First-principles data

Ba2YBiO6 (C2/m) by r²SCAN -> Bi 6p electron count per atom (filled states) 1.1, mean energy of the filled bismuth 6p states measured from the valence band edge -3.49 eV, O 2p electron count per atom (filled states) 5.1, mean energy of the filled oxygen 2p states measured from the valence band edge -1.33 eV
titanium vanadium oxide TiV2O7 (Pa-3) by r²SCAN -> Ti 3d electron count per atom (filled states) 1.9, mean energy of the filled titanium 3d states measured from the valence band edge -3.27 eV, V 3d electron count per atom (filled states) 2.9, mean energy of the filled vanadium 3d states measured from the valence band edge -3.27 eV, O 2p electron count per atom (filled states) 4.8, mean energy of the filled oxygen 2p states measured from the valence band edge -2.20 eV
C16H18O4 (P21/c) by r2SCAN+rVV10 -> C 2p electron count per atom (filled states) 2.8, mean energy of the filled carbon 2p states measured from the valence band edge -5.04 eV, H 1s electron count per atom (filled states) 0.6, mean energy of the filled hydrogen 1s states measured from the valence band edge -5.80 eV, O 2p electron count per atom (filled states) 4.4, mean energy of the filled oxygen 2p states measured from the valence band edge -4.65 eV
O3Sc3Se (R-3) by r²SCAN -> Sc 3d electron count per atom (filled states) 1.3, mean energy of the filled scandium 3d states measured from the valence band edge -4.96 eV, O 2p electron count per atom (filled states) 5.0, mean energy of the filled oxygen 2p states measured from the valence band edge -5.84 eV, Se 4p electron count per atom (filled states) 4.8, mean energy of the filled selenium 4p states measured from the valence band edge -3.95 eV
lanthanum iridium arsenide LaIrAs2 (Cmcm) by r²SCAN -> As 4s electron count per atom (filled states) 1.6, barycentre of the filled part of the As 4s band referenced to the Fermi energy -11.70 eV, As 4p electron count per atom (filled states) 3.4, barycentre of the filled part of the As 4p band referenced to the Fermi energy -4.12 eV
La-Co-Au compound La5Co2Au (I4/mcm) by r²SCAN -> La 5d electron count per atom (filled states) 2.3, barycentre of the filled part of the La 5d band referenced to the Fermi energy -1.56 eV, La 4f electron count per atom (filled states) 0.2, barycentre of the filled part of the La 4f band referenced to the Fermi energy -1.15 eV, Co 3d electron count per atom (filled states) 7.8, barycentre of the filled part of the Co 3d band referenced to the Fermi energy -1.68 eV
gallium niobate (I41md) by r²SCAN -> Ga 4s electron count per atom (filled states) 0.5, mean energy of the filled gallium 4s states measured from the valence band edge -6.22 eV, Ga 4p electron count per atom (filled states) 0.7, mean energy of the filled gallium 4p states measured from the valence band edge -4.17 eV, Nb 4d electron count per atom (filled states) 2.4, mean energy of the filled niobium 4d states measured from the valence band edge -4.04 eV
barium strontium zinc arsenide BaSrZnAs2 (Cmc21) by r2SCAN+rVV10 -> Ba 5p electron count per atom (filled states) 6.0, mean energy of the filled barium 5p states measured from the valence band edge -13.43 eV, Zn 3d electron count per atom (filled states) 10, mean energy of the filled zinc 3d states measured from the valence band edge -7.02 eV, As 4s electron count per atom (filled states) 1.8, mean energy of the filled arsenic 4s states measured from the valence band edge -9.96 eV
Mg-Zn-In compound Mg4Zn2In5 (P2/m) by r²SCAN -> Zn 3d electron count per atom (filled states) 10, barycentre of the filled part of the Zn 3d band referenced to the Fermi energy -7.78 eV, In 5s electron count per atom (filled states) 1.4, barycentre of the filled part of the In 5s band referenced to the Fermi energy -5.34 eV, In 5p electron count per atom (filled states) 2.6, barycentre of the filled part of the In 5p band referenced to the Fermi energy -3.14 eV
calcium protactinium selenide CaPa2Se6 (C2/m) by r2SCAN+rVV10 -> Pa 6d electron count per atom (filled states) 2.8, Pa 5f electron count per atom (filled states) 1.7, mean energy of the filled protactinium 5f states measured from the valence band edge -0.92 eV, Se 4p electron count per atom (filled states) 4.4, mean energy of the filled selenium 4p states measured from the valence band edge -1.50 eV
Sc-Zn-In compound Sc5ZnIn4 (P4/mmm) by r²SCAN -> In 5p electron count per atom (filled states) 2.5, barycentre of the filled part of the In 5p band referenced to the Fermi energy -2.61 eV
AgCu4O12P3 (C2/c) by r2SCAN+U -> Ag 4d electron count per atom (filled states) 10, mean energy of the filled silver 4d states measured from the valence band edge -1.00 eV, Cu 3d electron count per atom (filled states) 9.2, mean energy of the filled copper 3d states measured from the valence band edge -3.87 eV, P 3p electron count per atom (filled states) 1.1, mean energy of the filled phosphorus 3p states measured from the valence band edge -6.00 eV
tantalum molybdenum sulfide TaMo4S10 (P1) by r2SCAN+rVV10 -> Ta 5d electron count per atom (filled states) 3.9, Mo 4d electron count per atom (filled states) 5.1, barycentre of the filled part of the Mo 4d band referenced to the Fermi energy -3.09 eV, S 3p electron count per atom (filled states) 4.3, barycentre of the filled part of the S 3p band referenced to the Fermi energy -3.33 eV
PtSbSe (P3m1) by r²SCAN -> Se 4p electron count per atom (filled states) 4.4, barycentre of the filled part of the Se 4p band referenced to the Fermi energy -3.32 eV
lammerite-β (copper arsenate) by r2SCAN+U -> O 2p electron count per atom (filled states) 5.1, mean energy of the filled oxygen 2p states measured from the valence band edge -2.83 eV
palladium aluminum silicide Pd8Al17Si4 (I41/a) by r²SCAN -> Pd 4d electron count per atom (filled states) 9.3, barycentre of the filled part of the Pd 4d band referenced to the Fermi energy -4.87 eV, Al 3p electron count per atom (filled states) 2.1, barycentre of the filled part of the Al 3p band referenced to the Fermi energy -4.56 eV, Si 3p electron count per atom (filled states) 2.8, barycentre of the filled part of the Si 3p band referenced to the Fermi energy -4.70 eV